Simulation summary

r²SCAN+rVV10 gives (In, P) co-doped anatase TiO2 (1 In_Ti + 1 P_Ti in 16 f.u.) (lowest arrangement found, stress-free, space group Pm) (remark: not checked against measurements) a mean bond distance around Ti of 1.938 Å, a Ti effective coordination number of 5.7, a mean bond distance around In of 2.098 Å, an In effective coordination number of 4.8, a mean bond distance around P of 1.554 Å and a P effective coordination number of 4. HSE06 on r²SCAN geometries predicts that an H atom (neighbours Zn at 1.57 Å (which has 2 O), In at 2.08 Å (4 O); nearest O at 2.75 and 2.81 Å) at an O vacancy with one H 3.8 Å away (charge 0; as H on metal; the missing O was bonded to 1 In and 2 Zn; the metals nearest to the vacant site are Zn at 1.8 Å, In at 1.9 Å, Zn at 2.1 Å, Zn at 2.5 Å and Zn at 3.2 Å) in reduced-density amorphous InGaZnO4 (ρ = 5.24 g cm⁻³) (remark: a learned potential made the glass; this form is never the stable one in HSE06) has a spin-up minus spin-down s-electron count in the atomic PAW sphere of 0.001 electrons. rev-vdW-DF2 gives the band of the C-C stretch of CH bonded to two C and Ru (mixed with the skeletal bend at Ru bonded to two C and 9 Ru; the 4th highest in wavenumber of 5 such; one mode per cell) at the reacting site after the step RuCp2 → Ru(C5H5)* + C5H5* on bare Ru(0001) (1.0 nm² cell) (remark: such values missed their lab check in r2SCAN+rVV10; the product may have lower forms) a harmonic vibrational wavenumber ν̃ of 975 cm-1. r²SCAN predicts that a suspended 0.47 nm diameter [100]-oriented nanowire of dinickel silicide [Pnma, No. 62] (8 atoms per repeat, as Ni5Si3, 300 K, current along the wire) (remark: not checked against measurements; magnetic here, unlike the bulk, perhaps spuriously; functionals differ widely on its moments) has a ballistic conductance of 1.25 G₀, a ballistic conductance per unit area of 0.563 ×10¹⁵ S/m², a ballistic conductance per unit area relative to bulk of 0.827, a conductivity relative to bulk at the same constant relaxation time of 0.866 and a G↑/(G↑ + G↓) in the ballistic limit (↑ = majority spin) of 42 %. ωB97M-V//r²SCAN+rVV10 predicts that the ligand transfer F* + GaCl3 → Cl* + GaFCl2, which hands Cl to a top Si atom (originally bonded to 3 O and 1 F) on α-cristobalite SiO2(101) with 4.9 F per nm² (1.63 nm² cell) (remark: not checked against measurements) has an adsorption energy of the reactant in the initial state, negative when bound of -0.52 eV, a ΔE_rxn (separated reactants → separated products) of 0.87 eV, an energy change from the separated reactants to the products as adsorbed, desorption not included of 0.23 eV and a desorption energy (E_des) of the gas-phase product of 0.64 eV. LAK on r²SCAN geometries gives a Ga atom (bonded to 4 O; 3.77 Å from the defect) at an O vacancy holding two H (charge +2; as one H on metal and a hydroxyl; the missing O was bonded to 2 In and 1 Ga; nearest metals Ga at 1.8 Å, In at 2.3 Å, In at 2.9 Å, In at 3.7 Å and Ga at 3.7 Å) in amorphous oxide of In and Ga in the atomic ratio 1:1 (remark: such values missed their lab check; a learned potential made the glass) a ⁷¹Ga NMR quadrupolar coupling parameter C_Q of -20.8 MHz. r²SCAN+rVV10 predicts that hydroxylated m-ZrO2 (001) surface, bridging OH density 7.5 nm⁻², following replacement of 7.5 OH nm⁻² by Br (1.07 nm² cell) (remark: from a provisional projection) has an avg. ICOHP (Zr–O back bonds, intact), before modification, surface Zr binding 2 added Br of -4.02 eV and an average Zr-O back-bond ICOHP after surface modification (unbroken bonds, surface Zr with 2 added Br) of -4.64 eV. PBEsol on r²SCAN geometries predicts that Na migration by the interstitial mechanism in Mo3Si [Pm-3n] (remark: not checked against measurements) has a migration barrier in all three dimensions of 0.55 eV and a transition-state solution energy of Na, highest saddle, vs. elemental bulk Na of 10.18 eV.